Calculated properties

r2SCAN+rVV10 gives Cl2LuS2Sc [Pmm2] an exfoliation energy of 14.4 meV/Å², an exfoliation energy of 47 meV/atom, a layer step in vacuum level of 0.10 eV and a layer thickness between outermost nuclei of 5.60 Å. r²SCAN gives the (100) surface of Ba5Sr4In4 [I4/m] (ending in BaSrIn over Ba and, on the other side, ending in Ba over BaSrIn) a mean surface energy of 0.42 J/m² and a mean tensile surface stress averaged over directions of 0.3 N/m.